HSE06 hybrid DFT run on Ge₉Si₉As₃₃Se₉.₃S₃₉.₇ glass (remark: a learned potential made the glass) finished: calculated gap without tail states = 2.431 eV
r²SCAN+rVV10 run on (HfO₂)₀.₆₅₄(La₂O₃)₀.₁₁₇(Y₂O₃)₀.₁₁₇(SiO₂)₀.₁₁₁ glass (remark: a learned potential made the glass) finished: harmonic heat capacity (500 K) = 0.370 J/(g K), harmonic heat capacity (600 K) = 0.382 J/(g K)
r2SCAN meta-GGA run on glassy Ta₆₃Zr₃₇ (remark: a learned potential made the glass; some cells are partly ordered; not converged) finished: thermopower at 300 K = 3.3 μV/K
r2SCAN meta-GGA run on Zn₂₀Sn₂₀O₆₀ glass (at.%), fluorine interstitial, mean over sites (remark: the same calculation in HSE06 failed its lab check; a learned potential made the glass) finished: transition level above valence band (0/-1) = 0.25 eV
a learned potential run on (SiO₂)₀.₉₆₉(Y₂O₃)₀.₀₃₁ glass finished: density = 2.322 g/cm³, number density = 65.697 atoms/nm³, mean coordination of the cations = 4.102
r2SCAN meta-GGA run on Si₃₆.₃₆N₁₈.₁₈O₄₅.₄₅ glass (at.%), arsenic incorporated on the silicon site, mean over sites (remark: the same calculation in HSE06 failed its lab check in oxides; a learned potential made the glass) finished: transition level above valence band (+1/0) = 1.60 eV, transition level above valence band (0/-1) = 1.14 eV, transition level above valence band (+1/-1) = 1.37 eV
r²SCAN with HSE06's shift run on Ge₃₈Te₁₅S₄₇ glass (remark: a learned potential made the glass; this method failed a lab check: Tauc gap, between like materials) finished: calculated Tauc gap = 1.186 eV
HSE06 hybrid DFT run on Al₂₅Hf₁₂.₅O₆₂.₅ glass (at.%), zirconium incorporated on the aluminum site, mean over sites (remark: this method missed its lab check; a learned potential made the glass) finished: vertical level above valence band (charge 0 to +1) = 3.22 eV, vertical level below conduction band (charge 0 to +1) = 2.51 eV, vertical level above valence band (charge -1 to 0) = 3.43 eV, vertical level below conduction band (charge -1 to 0) = 2.25 eV